Crystal	Symmetry	Theory	Result
TaSi₃C₂Ge₂	P3m1	SCAN	density of states N(E) averaged over approximately EF ± 0.2 eV 0.225 states/eV per atom
Ta₂CSi	R-3m	GGA-PBE	density of states N(E) averaged over approximately EF ± 0.2 eV 0.644 states/eV per atom; avg. Fermi velocity vF 5.172 10⁵ m/s
CoV₂S₂Se₂	Cm	DFT-LDA	density of states N(E) averaged over approximately EF ± 0.2 eV 0.671 states/eV per atom
titanium monosulfide	F-43m	GGA-PBE	density of states N(E) averaged over approximately EF ± 0.2 eV 1.357 states/eV per atom; avg. Fermi velocity vF 2.554 10⁵ m/s; spin polarisation near the Fermi level 46.86 %; maximum local spin moment 0.600 μB; E − E(R-3m) 388.1 meV per atom